an antiparallel bilayer of MgBr2 on HfSe2 in AbC BaC stacking, sites lettered from the bottom, anions in capitals, strained to a common lattice; HSE06-D3(BJ) on r2SCAN+rVV10 geometries (remark: not checked against measurements; sensitive to the layer spacing, which this method didn't relax); energy referenced to the AbC AcB stacking order 9.54 meV per unit cell